First-principles data

Cl substituting for Si at the Σ5 (310)[001] symmetric tilt grain boundary in fluorite CoSi2 (GB solute coverage = 1.12 atoms nm⁻²) was studied in r2SCAN (remark: not checked against measurements; a lower structure may exist), where its energy of segregation from the same kind of site in bulk CoSi₂ to the most stable site (negative if bound) equals -2.27 eV.